First-principles data

According to r²SCAN, layered perovskite TiLaKO4 has a crystal density of 4.85 g/cm³, an energy above the convex hull of competing phases of -23 meV per atom and an energy of cohesion of 6.24 eV per atom.
At the r²SCAN level, AlB2-type CaB2 shows a volume per atom of 12.2 Å^3/atom.
At the r²SCAN level, Y2MgO4 (space group Fd-3m) shows a formation energy of -3.43 eV per atom.
According to r2SCAN+rVV10, Fr3BiBr6 (space group P42/m) has a volume per atom of 39.9 Å^3/atom.
At the PBEsol with the coupling to phonons level, Be2Tc (space group Fd-3m, #227) shows an electronic specific heat coefficient γ of 4.43 mJ/(mol K²).
According to phonons alone in r2SCAN, at 300 K, Ir2KP2 (space group I4/mmm, #139) has an electron λ_mfp(300 K) of 12.3 nm.
According to HSE06, Cd2CSe2Br4 (space group P2/m, #10) has a calculated minimum direct band gap of 2.41 eV.
According to rev-vdW-DF2, CuCaO2 (space group Cmcm, #63) has a volume per atom of 12.6 Å^3/atom.
According to HSE06, CaB3C4N (space group Pmm2, #25) has a calculated minimum direct band gap of 1.63 eV and a crystal density of 2.15 g/cm³.
According to r²SCAN, NaHTe (space group R3m) has an optical dielectric constant calculated with r2SCAN of 4.20.
At the HSE06 level, BiCl3 (space group P-31c, #163) shows a calculated minimum direct band gap of 3.04 eV.
According to r2SCAN+rVV10, LuRbCs2F6 (space group Fm-3m, #225) has a calculated bandgap of 5.90 eV.